Calculated properties

formula; space group; system; functional; remark; result
monoclinic HfO2; P21/c; Si on Hf's site next to Si on Hf's site, net spin 1 μB at charge -1 and 0 μB at charge -2; HISS; "one charge is never the lowest (negative U); such barriers missed their lab check, and real ones can be far lower"; "classical capture barrier from the configuration-coordinate curves (electron capture at charge -1) 0.01 eV; Marcus capture barrier (electron capture at charge -1) 0.02 eV"
diamond cubic Si; -; defect pair of an In substitutional and a Te substitutional (InSi–TeSi), net magnetization 0 μB (q = +1), 1 μB (q = 0); r2SCAN; "depends on the cell's size; such barriers missed their lab check, and real ones can be far lower"; "classical capture barrier from the configuration-coordinate curves (electron capture at charge +1) 0.02 eV; Marcus capture barrier (electron capture at charge +1) 0.01 eV"
beta-Ga2O3; C2/m; Ca on Ga's site next to a vacancy of Ga, on the Ga site with 4 O neighbours at a mean 1.84 Å and the Ga site with 6 O neighbours at a mean 2.00 Å, net spin 2 μB at charge +2 and 1 μB at charge +1, in a metastable form at charge +2 and +1; r2SCAN; "one charge is never the lowest (negative U); the same atoms are lower as another defect; may be a broken-symmetry spin state; one charge would lose its carrier to a band; the host also self-traps holes; such barriers missed their lab check, and real ones can be far lower"; classical capture barrier from the configuration-coordinate curves (hole capture at charge +1) 0.35 eV
4H-SiC; -; defect pair of S at the C position and N at an interstitial site (S_{C}–N_{i}), h configuration on the C sublattice, M(q = +1) = 0 μ_B, M(q = 0) = 1 μ_B, with the q = 0 state metastable; r2SCAN; "one charge is never the lowest (negative U); such barriers missed their lab check, and real ones can be far lower"; classical capture barrier from the configuration-coordinate curves (hole capture at charge 0) 1.41 eV